Calculated properties

| formula | symmetry | theory | result |
|---|---|---|---|
| SrZnSn$_2$O$_6$ | P4$_2$/nmc | r2SCAN+rVV10 | ΔE$_f$ -2.16 eV atom⁻¹ |
| CdSnAsP | I212121 | r2SCAN+rVV10 | net magnetic moment μ 0.00 μB per atom |